{"compound": "RuI₂Cl₂", "space_group": "Cmmm", "method": "r2SCAN+rVV10", "shortest Ru–Cl distance [Å]": 2.36, "shortest Ru–I distance [Å]": 2.68}
{"compound": "rubidium iron fluoride (RbFeF₄)", "space_group": "P4/mbm", "method": "r2SCAN+U", "Néel point [K]": 183, "T_ord (mean field) [K]": 357, "Weiss constant θ [K]": -371, "width of the magnon spectrum [meV]": 37, "max. magnon speed [km s⁻¹]": 15, "smallest spin wave velocity [km s⁻¹]": 3.7, "measured": "RbFeF4 (phase not stated): Néel temperature 133 K (single crystal, Mössbauer spectroscopy)"}